Simulation summary

K2LiNbSe4 in Fddd by r2SCAN+rVV10 => magnetic moment per atom 0.00 μ_B/atom
Bi4Te2Se in R-3m by r2SCAN+D4 => magnetic moment per atom 0.00 μ_B/atom